According to an optimally tuned hybrid (PBE-based), MgZn7O8 [P3m1] has a tuned share of exact exchange at short range of 29.0 % and a spread of the Wannier function that it's tuned on of 0.91 Å².
At the an optimally tuned hybrid (PBE-based) level, HfSiO4 [I41/amd, no. 141] shows a tuned share of exact exchange at short range of 31.9 % and a spread of the Wannier function that it's tuned on of 0.97 Å².
At the an optimally tuned hybrid (PBE-based) level, KTaO3 (potassium tantalum oxide) [Pm-3m, no. 221] shows a tuned share of exact exchange at short range of 24.2 % and a spread of the Wannier function that it's tuned on of 1.22 Å².
At the an optimally tuned hybrid (PBE-based) level, Ca3BiI3 (calcium bismuth iodide) [P21/m, no. 11] shows a tuned share of exact exchange at short range of 35.2 % and a spread of the Wannier function that it's tuned on of 6.18 Å².
At the an optimally tuned hybrid (PBE-based) level, Mg5SeS4 [R3m] shows a tuned share of exact exchange at short range of 38.3 % and a spread of the Wannier function that it's tuned on of 2.24 Å².
At the an optimally tuned hybrid (PBE-based) level, ZnCu2SiTe2Se2 [C2, no. 5] shows a tuned share of exact exchange at short range of 26.8 % and a spread of the Wannier function that it's tuned on of 0.72 Å².
At the an optimally tuned hybrid (PBE-based) level, MoYCa2O5N [Cmc21, no. 36] shows a tuned share of exact exchange at short range of 27.1 % and a spread of the Wannier function that it's tuned on of 1.19 Å².
According to an optimally tuned hybrid (PBE-based), ZnGa2GeAsP3 [Cm] has a tuned share of exact exchange at short range of 22.2 % and a spread of the Wannier function that it's tuned on of 3.27 Å².
According to an optimally tuned hybrid (PBE-based), LiNbO3-type SnZnO3 [R3c, no. 161] has a tuned share of exact exchange at short range of 24.4 % and a spread of the Wannier function that it's tuned on of 0.97 Å².
At the an optimally tuned hybrid (PBE-based) level, Ba5(AsO4)3F [P63/m] shows a tuned share of exact exchange at short range of 30.0 % and a spread of the Wannier function that it's tuned on of 2.10 Å².
At the an optimally tuned hybrid (PBE-based) level, KLiAgSbS4 [I-4] shows a tuned share of exact exchange at short range of 29.8 % and a spread of the Wannier function that it's tuned on of 1.98 Å².
At the an optimally tuned hybrid (PBE-based) level, BaPdSnS4 (barium palladium tin sulfide) [I4/mcm, no. 140] shows a tuned share of exact exchange at short range of 27.7 % and a spread of the Wannier function that it's tuned on of 2.22 Å².
According to an optimally tuned hybrid (PBE-based), CsCdAs (cesium cadmium arsenide) [P4/nmm, no. 129] has a tuned share of exact exchange at short range of 21.3 % and a spread of the Wannier function that it's tuned on of 4.64 Å².
At the an optimally tuned hybrid (PBE-based) level, Ga2ZnGeN4 [I-42m, no. 121] shows a tuned share of exact exchange at short range of 21.1 % and a spread of the Wannier function that it's tuned on of 1.60 Å².
At the an optimally tuned hybrid (PBE-based) level, InCaSrNaO4 [P2/c, no. 13] shows a tuned share of exact exchange at short range of 24.5 % and a spread of the Wannier function that it's tuned on of 3.48 Å².
At the an optimally tuned hybrid (PBE-based) level, CsY2CuSe4 [Cmcm] shows a tuned share of exact exchange at short range of 38.7 % and a spread of the Wannier function that it's tuned on of 2.75 Å².